First-principles data

InGa6As2Sb5 in R3m, neutral As-on-Sb antisite (site 2 of 5), 42-atom cell by r²SCAN => average outward relaxation of the first-neighbor shell around the defect -0.137 Å, maximum host-atom displacement 0.148 Å
Zr2TiN3 in I4/mmm by r²SCAN => a-axis lattice constant 3.180 Å, c lattice constant 13.49 Å
GeSb2Te4 in R-3m by PBE => DOS within ~0.4 eV of EF 0.477 states/eV per atom
ordered Cd0.5Hg0.5Se0.5Te0.5(11-20) surface in R3m, 6.7 Å thick film by PBEsol => computed bandgap energy 0.9 eV
KRbSn2O3 in R-3m by SevenNet-0+D3(BJ) (machine-learned potential) => volume per atom 22 Å³ per atom
L12 Ni3Fe in Pm-3m, (111) surface, 8.1 Å film by PBEsol => E_vac − EF 5.2 eV
HgLiTe(100) surface in Pnma, 15.7 Å thick film by r²SCAN (remark: doubtful: the cells may differ in a second way, such as a distortion that only some of them made, so their differences needn't come from the stated change) => E_vac − EF 4.9 eV
InGaZnO4 in R3m, neutral In vacancy defect, calculated in a cell of 28 atoms by PBEsol => average outward relaxation of the first-neighbor shell around the defect 0.208 Å, maximum host-atom displacement 0.281 Å